First-principles data

According to HSE06 defect energies in mass action, the 4H polytype of SiC containing 10^20.7 Al dopant atoms/cm³ after growth at 2200 °C with anion share 1 has a log10 of the hole concentration in cm⁻³ of 20.36, a log10 of the compensating charge density in cm⁻³ of 19.27 and a supersaturation (μ − μ_sat) of 0.460 eV.